Simulation summary

Crystal & Space group & Case & Functional & Migration barrier for N by vacancies along the easiest path, by a learned potential [eV] \\
\hline
LaHf2N3 & P-3m1, No. 164 & ion: N, by: vacancy, directions: 1 & a learned potential (on structures that it relaxed and DFT didn't) & 3.43 \\
Ti7TaN8 & Fm-3m & ion: N, by: vacancy, directions: 1 & a learned potential (on structures that it relaxed and DFT didn't) & 3.58 \\